First-principles data

According to DFT-r2SCAN, Ga₄SnS₇ (Pc) has an average phonon frequency of the Ga atoms of 182 cm-1, an average phonon frequency of the Sn atoms of 84 cm-1 and an average phonon frequency of the S atoms of 256 cm-1.